First-principles data

Compound, Symmetry, System, Theory, Remark, Result
Al5W, P6322, "antisite disorder, long-range order parameter 0.74, where 1 is ordered and 0 random", PBEsol, -, "root-mean-square displacement of the atoms from their lattice sites 0.09 Å; largest principal strain against the perfect crystal at equal volume (in any cell, uncertain by up to 2 points) 1.9 %"
CH3C(O)CC(CH3)O* → CH3CCC(CH3)O* + O* on the Al-terminated RuAl(100) surface, -, -, rev-vdW-DF2, -, C-O distance in the transition state (breaking bond) 1.98 Å; magnitude of the transition state's imaginary frequency (rigid slab) 199 cm-1; net Bader charge on the adsorbate in the transition state -3.10 e; zero-point correction to the forward barrier -0.09 eV
wurtzite-phase Ga0.67Sc0.33N (0001) layer between two grounded Ta-terminated TaN (111) contacts, -, "thickness: 8 cation planes, alloy ordering: zigzag chains of the minority cation, electrodes: B1 TaN strained to the film, domain state: single", PBEsol with a finer k-mesh on r2SCAN+rVV10 geometries, the same calculation in r2SCAN+rVV10 missed its lab check; the electrode is strained by up to 6.5%; an interface reacted; includes any change in the interface's bonding, change in the electron barrier on polarization switching (pointing away from the electrode minus toward it) 0.70 eV
gaseous LaCl3(NHMe2), -, name: trichloro(dimethylamine)lanthanum, binary-encounter-Bethe (BEB) theory on Hartree-Fock orbitals with an ωB97M-V threshold, not checked against measurements; Hartree-Fock's electronic state may differ from DFT's, total electron-impact ionization cross section at 100 eV 21.2 Å²; total electron-impact ionization cross section at 200 eV 16.6 Å²; total electron-impact ionization cross section at 500 eV 9.59 Å²; total electron-impact ionization cross section at 1000 eV 5.77 Å²
inward diffusion of H at the Rh(111) surface, -, "1.8 H atoms/nm², from its most stable site up to 2.15 Å deep to that 2.15 to 4.3 Å deep", r2SCAN+rVV10 on rescaled rev-vdW-DF2 geometries, the slab may have a lower magnetic state, overall barrier (without zero-point energy) 0.61 eV
Pca21-phase HfO2 doped with 12.5% Y and 6.25% Ge (cation-site basis) and containing 3.12% compensating O vacancies (O-site basis), -, "fully relaxed, one Hf26Y4Ge2O62 SQS, lowest unconstrained polarization switching pathway found for 32 f.u.", PBEsol, not checked against measurements, switching barrier 19.9 meV per formula unit
Ta(NMe2)5 adsorbed on α-cristobalite SiO2(101) with 4.9 single silanols per nm², -, "molecular adsorbate, areal density 0.61 nm⁻²", r2SCAN+rVV10, "at best metastable, as a reacted form is lower in r2SCAN+rVV10", deformation energy of the surface 0.13 eV; deformation energy of the adsorbate 0.16 eV; interaction energy of the deformed adsorbate and surface -1.21 eV; nonlocal dispersion term of the adsorption energy -0.54 eV
tetragonal P42/nmc HfO2 co-doped with Al on 12.5% of cation sites and F on 6.25% of anion sites, -, "cell and ions relaxed to zero stress, single Hf28Al4O60F4 SQS cell", HSE06, "not checked against measurements; the tetragonal cell is distorted, and is tetragonal only on average", calculated band gap (counting any defect levels) 6.1 eV